Computed values

According to MACE-MPA-0 (machine-learned potential), Co2PdSi2 [P4/mbm] (+1.2% biaxial strain in the (100) plane) has a volume per atom of 11.8 Å3/atom. According to MACE-MPA-0 (machine-learned potential), Ni₉AlSn₂ [P4/mmm] has an E_form of -0.26 eV/atom. According to DFT (r2SCAN), IrRh2Pt12 [I4/m] (at 5 GPa) has a volumetric strain of -1.702 %. At the DFT (LDA) level, MgTaIr₂ [Fm3̄m] shows a N(E) within ~0.2 eV of EF of 0.906 states/eV per atom and an avg. Fermi velocity vF of 3.184 10⁵ m/s.